BaPtF5 in P-1 | GW (G₀W₀@HSE06) | calculated band-gap energy: 5.77 eV
monoclinic Lu2B4O8(C2O4) in C2, no. 5 | DD-r²SCANH with spin-orbit coupling | calculated band-gap energy: 7.44 eV
LiAgTe2F10 in P-1 | r²SCAN+D4 | calculated band-gap energy: 4.05 eV
orthorhombic CdPt(CN)4 in Immm, no. 71 | r²SCAN | calculated band-gap energy: 2.21 eV